Computed values

Mn4PAs3 in Pm, +1.2% uniaxial strain along [001]; PBEsol; longest center-to-vertex distance in the P coordination polyhedron: 2.481 Å; average strain perpendicular to the loading direction: -0.378 %
C2H3AuClN in P21/m; HSE06+D3(BJ); frequency of the lowest Γ-point optical mode (negative values denote imaginary frequencies): 24.29 cm^-1